First-principles data

formula & symmetry & theory & remark & result \\
\hline
PtCu3Al4 & Im-3m & MACE-MPA-0 (machine-learned potential) & without LO-TO splitting & top optical phonon 308 cm⁻¹ \\
P2 Rh2 Y1 & #129 & r2SCAN meta-GGA & - & density 7.453 g/cm³; mean distance to the nearest neighbour 2.494 Å; lattice constant a 4.100 Å; lattice constant c 9.455 Å; mean distance from the Rh site to its first shell of neighbours 2.372 Å \\